Simulation summary

Within r2SCAN+rVV10, H-terminated Si(110) (one H per top Si atom) with 9.6 H per nm² additionally adsorbed (periodic surface cell, 1.25 nm² in area) (remark: a rebuilt layer, which a real surface needn't reach; from a provisional projection) is found to have an average ICOHP of the H-Si bonds for added H coordinated to 1 Si of -6.08 eV and an ICOBI_avg (H–Si) for added H with 1 H–Si bonds of 0.94.